Calculated properties

Mg3Zn5Te8 in Pmm2, neutral Te vacancy defect (Vac_Te) (site 5 of 5), supercell size: 32 atoms by PBEsol+U -> calculated largest gap near EF 1.206 eV, calculated HOMO-LUMO energy gap ΔEHL 1.206 eV
GaTe (gallium monotelluride), Si incorporated on the Ga sublattice (Si_Ga) (site 2 of 3) in a sheet, 16.7% Si doping by r2SCAN+D3(BJ) (remark: doubtful) -> calculated largest gap near EF 0.791 eV
SnSeO4 in Pnma, In substituting for Sn, 1 in 4 by HSEsol (remark: doubtful) -> calculated largest gap near EF 1.296 eV
Hf2ZrTiO8 in Pmm2 by GGA-PBE -> calculated largest gap near EF 3.361 eV, calculated HOMO-LUMO energy gap ΔEHL 3.361 eV
CsRbSiAs2 in Ima2, Sn incorporated on the As sublattice (Sn_As) (8-fold site), site fraction 1/12 by HSE06@PBE -> calculated largest gap near EF 0.788 eV, calculated HOMO-LUMO energy gap ΔEHL 0.706 eV, net spin magnetic moment per cell 1 μ_B, largest atomic spin magnetic moment 0.162 μ_B
WMo2S3Se3 in Cm, neutral S vacancy (site 1 of 3), 27-atom cell by HSE06@PBE -> calculated largest gap near EF 0.823 eV, calculated HOMO-LUMO energy gap ΔEHL 0.823 eV
Sc2InAl2N5 in R-3m, Mg incorporated on the Sc sublattice (Mg_Sc), 25% Mg doping by GGA-PBEsol (remark: doubtful) -> calculated largest gap near EF 1.143 eV
Mg2ZnO3 in I4/mmm, N incorporated on the O sublattice (N_O) (next to 2 Mg and 4 Zn), +0.75% equibiaxial strain parallel to (001), N doping level 6.67% by SCAN -> calculated largest gap near EF 2.582 eV, calculated HOMO-LUMO energy gap ΔEHL 0.000 eV
GeBiSb3Te7 in P3m1, neutral Sb vacancy defect (Vac_Sb) (site 2 of 3), supercell size: 36 atoms by LDA -> calculated largest gap near EF 0.306 eV, calculated HOMO-LUMO energy gap ΔEHL 0.000 eV
HfTiO4 (hafnium titanate) in P21/m by HSE -> calculated largest gap near EF 4.452 eV, calculated HOMO-LUMO energy gap ΔEHL 4.452 eV [lab value: HfTiO4 (orthorhombic, Pbcn): optical gap = 3.42 eV (film, as deposited, indirect allowed transition, XPS Hf:Ti 0.48:0.52, optical absorption)]
K6Si2O7 in P21/c by HSE -> calculated largest gap near EF 5.042 eV, calculated HOMO-LUMO energy gap ΔEHL 5.042 eV
Mg2SnGeO6 in R3 by HSE -> calculated largest gap near EF 4.212 eV, calculated HOMO-LUMO energy gap ΔEHL 4.212 eV